Simulation summary

| Compound | Space group | Case | Functional | Remark | Result |
|---|---|---|---|---|---|
| ScSiSe3 | - | Ge_Si in a sheet, 1 in 8 | r2SCAN meta-GGA | - | ionization energy 6.50 eV |
| Ba2Ca4Bi3F2 | I4/mmm | neutral H interstitial, 33-atom cell, from the pure elements | MACE-MPA-0 (machine-learned potential) | - | formation energy -0.58 eV |
| NbMoAs2 | Pc | - | HSE06 hybrid DFT | - | formation energy -0.56 eV per atom |
| CsMgAgS2 | Cmme | - | WC | - | volume 26.4 Å³ per atom |
| CoNiCuAl3 | P4mm | - | DFT-LDA | - | magnetic moment 0.04 μB per atom |
| palmierite-type strontium orthovanadate | - | Sn_V, 12.5% Sn | sX-LDA | doubtful: the cell's symmetry or starting geometry may have kept it from a lower structure | largest spin moment on one atom 0.802 μB |
| BaSr2TiAl2O9 | P-3m1 | - | r2SCAN meta-GGA | - | density 5.318 g/cm³; mean distance to the nearest neighbour 2.084 Å; lattice constant a 5.471 Å; lattice constant c 6.726 Å; mean distance from Sr to its 12 nearest neighbours 2.732 Å; mean distance from Ba to its 12 nearest neighbours 2.753 Å |
| ordered Pt2AgSe0.5S2.5 | Cm | - | HSE06 hybrid DFT | - | formation energy -0.45 eV per atom |